DFT results

[LAK on r2SCAN geometries] amorphous form of InGaZnO4, O atom (bonded to 2 In and 1 Zn; 2.72 Å from the defect) at interstitial H (charge -1; as H on metal; nearest metals Zn at 1.7 Å, Ga at 1.9 Å, In at 3.0 Å, In at 3.3 Å and Zn at 3.4 Å) (remark: such values missed their lab check; a learned potential made the glass; usually not the lowest form at this charge): quadrupole coupling C_Q of ¹⁷O = 4.24 MHz